Calculated properties

Calculations on an O atom (bonded to 2 In and 2 Ga; 2.42 Å from the defect) at an O vacancy holding two H (charge 0; as two H on metals; the missing O was bonded to 1 In, 1 Ga and 2 Zn; nearest metals Zn at 1.7 Å, Ga at 1.9 Å, Zn at 2.3 Å, In at 2.4 Å and Zn at 3.5 Å) in amorphous indium gallium zinc oxide with an atomic ratio of In:Ga:Zn = 1:3:2 with LAK on r2SCAN geometries (remark: such values missed their lab check; a learned potential made the glass) yield a ¹⁷O QCC (C_Q) of -1.48 MHz.

Calculations on the reaction O-H* + Hf(MeCp)2Me(OMe) → O-Hf(MeCp)2Me* + MeOH (Hf(MeCp)2Me(OMe) = methoxo(methyl)bis(methylcyclopentadienyl)hafnium) at a full inhibitor layer of acetic acid (bound by AcOH + OH* → C2H3O2* + H2O; 3.4 per nm²), less one molecule per cell, on amorphous SiO2 with 4.1 OH per nm² (1.45 nm² cell) with rev-vdW-DF2//r2SCAN+rVV10 (remark: not checked against measurements; one patch of a glass that a learned potential made; the slab has a lower form) yield an apparent barrier (transition state vs. separated reactants) of -0.07 eV, an Ea from the adsorbed state of 0.91 eV, a ΔETS = ETS(with inhibitor) − ETS(without inhibitor), best site on each surface of 0.66 eV, a final-state energy with products adsorbed, relative to reactants at infinite separation of -0.25 eV and a ΔE, separated reactants → separated products of -0.40 eV.

Calculations on a rutile TiO₂/GeO₂ (100) superlattice (2 and 2 cation planes in turn, stress-free, space group Pmn21, the ideal rutile cell's axes, single domain at 0 K and fixed strain) with r2SCAN+rVV10 with PBEsol's Born charges and ε∞ (remark: this method missed its lab check; undoped rutile TiO2 comes out much too soft) yield an average static permittivity ⟨εs⟩ of 51.2, an out-of-plane static dielectric constant of 25.8, an εa(0) of 25.8, a static dielectric tensor component εbb of 31.3 and a static dielectric constant along c of 96.5.

Calculations on the hydrogen–sulfur complex (Hᵢ–S_O) in m-HfO₂ (charge state +1, at the O site coordinated by 3 Hf at 2.04–2.14 Å) with DFT (r2SCAN) (remark: such values missed their lab check) yield an initial-state O 1s core-level binding-energy shift relative to the perfect crystal (single atom 3.8 Å from the defect center, lower value of the 2 inequivalent sites at that distance) of 0.20 eV, an O 1s BE shift vs. defect-free bulk in the initial-state approximation (single atom 3.8 Å from the defect centre, higher-valued of 2 environments at this distance) of 0.45 eV, a defect-induced change in the 1s binding energy of one oxygen atom 4.0 Å from the center of the defect (initial-state model, relative to the perfect crystal) of 0.17 eV, a defect-induced change in the 1s binding energy of one oxygen atom 4.1 Å from the center of the defect (initial-state model, relative to the perfect crystal) of -0.03 eV, a defect-induced change in the 1s binding energy of one oxygen atom 4.4 Å from the center of the defect (initial-state model, relative to the perfect crystal) of 0.34 eV and a defect-induced change in the 1s binding energy of one oxygen atom 6.1 Å from the center of the defect (initial-state model, relative to the perfect crystal) of 0.39 eV.